DFT results

- Al2BP2As in I-4m2, no. 119, (100) surface, 5.5 Å thick film: r²SCAN mean NN distance 2.197 Å, slab thickness d between the centres of the outermost atoms 4.467 Å, shortest interatomic distance d_min 1.943 Å
- rubidium metavanadate in Pbcm, no. 57, (010) surface, 17.0 Å thick film: mBEEF (remark: doubtful: it includes the strain energy of another functional's geometry) surface formation energy 0.25 J/m²